Compound  Symmetry  Method  Result
Sr2Ni2Si5Ge  Amm2  BEEF-vdW  DOS within ~0.2 eV of EF 0.332 states/eV per atom
SrCu2Ga  R-3m  N12  DOS within ~0.2 eV of EF 0.522 states/eV per atom; average electron speed at the Fermi level 5.971 10⁵ m/s